| Crystal | Space group | Case | Method | Transition level ε(0/+) measured from the VBM [eV] | Transition level ε(0/+) measured down from the CBM [eV] |
|---|---|---|---|---|---|
| Ga$_3$Os | #136 | $\mathrm{Si_{Ga}}$, site 8j at 0.35 0.35 0.27 | DD-RSH-CAM | 0.93 | 0.01 |